First-principles data

At the r²SCAN level, Mg2ZrRh4Sn in P4/mmm shows a mean Mg Bader volume of 5.2 Å³, a mean Zr Bader volume of 12.8 Å³, a mean Rh Bader volume of 21.6 Å³ and a mean Sn Bader volume of 16.9 Å³.

According to r2SCAN+rVV10, C20H16Cu2N4O21V8 in P-1 has a mean N Bader volume of 12.8 Å³, a mean H Bader volume of 5.7 Å³, a mean Cu Bader volume of 10.1 Å³, a mean V Bader volume of 7.8 Å³, a mean C Bader volume of 10.1 Å³ and a mean O Bader volume of 17.0 Å³.